First-principles data

compound, case, method, remark, energy referenced to the wurtzite polymorph [meV per formula unit]
"cadmium-doped zinc blende ZnO, 33.3 at.% on the cation sublattice", "fully relaxed, single Zn32Cd16O48 SQS", HSE06 on r2SCAN+rVV10 geometries, not checked against measurements, 20.6
rs-GaN with 25 cation% Zn and 25 cation% Si, "fully relaxed, single Ga24Zn12Si12N48 SQS", HSE06 on r2SCAN+rVV10 geometries, the same calculation in r2SCAN+rVV10 missed its lab check, 831.5
planar-constrained hexagonal h-GaN with 12.5% of the cations replaced by Zn and 12.5% by Ti, "fully relaxed, single Ga36Zn6Ti6N48 SQS", GGA-PBEsol, not checked against measurements, 311.3
layered hexagonal (held flat) AlN with Ca on 16.7% of the cation sites and Zr on 16.7% of the cation sites, "stress-free, one quasi-random Al32Ca8Zr8N48 cell", DFT-LDA, not checked against measurements, 113.4
layered hexagonal (held flat) GaN with La on 8.33% of the cation sites, "stress-free, one quasi-random Ga44La4N48 cell", r²SCAN, not checked against measurements, 438.1
zinc blende AlN with Ca on 8.33% of the cation sites and Ge on 8.33% of the cation sites, "stress-free, one quasi-random Al40Ca4Ge4N48 cell", HSE06 on r2SCAN+rVV10 geometries, not checked against measurements, 35.6
B1-phase GaN with Y occupying 25% of cation sites, "fully relaxed, single Ga36Y12N48 SQS", r2SCAN+rVV10, this method missed its lab check, 516.2
zinc blende GaN with B on 6.25% of the cation sites, "stress-free, one quasi-random Ga45B3N48 cell", DFT-LDA, not checked against measurements, 9.7
"Gd-substituted Al0.83Sc0.17N in the layered hexagonal phase, kept flat, with Gd at 16.7% cation-site occupancy", "fully relaxed, single Al32Sc8Gd8N48 SQS", DFT-LDA, not checked against measurements, 131.8
"Cr-substituted AlN in the layered hexagonal phase, kept flat, with Cr at 25% cation-site occupancy", "fully relaxed, single Al36Cr12N48 SQS", DFT-LDA, "not checked against measurements; a structure has almost no gap, so the k-mesh may be too coarse; a structure wasn't relaxed in its final electronic state; an electronic state is unsure", -10.8
"gallium-doped zinc blende Al0.83Sc0.17N, 8.33 at.% on the cation sublattice", "fully relaxed, single Al36Sc8Ga4N48 SQS", DFT-LDA, not checked against measurements, 65.2
zinc blende Al0.75Sc0.25N with Gd on 8.33% of the cation sites, "stress-free, one quasi-random Al32Sc12Gd4N48 cell", DFT-LDA, not checked against measurements, 111.4